When intermetallic Pt3Zn5Sn2 (space group P6_3mc) is calculated with r2SCAN, the calculated band gap is 0.00 eV.